First-principles data

Task: estimate the vdW-DF-C09 result for Li2TlAlSe4 in I-4 (-3% biaxial strain in the (001) plane).
Answer: computed smallest direct gap 1.311 eV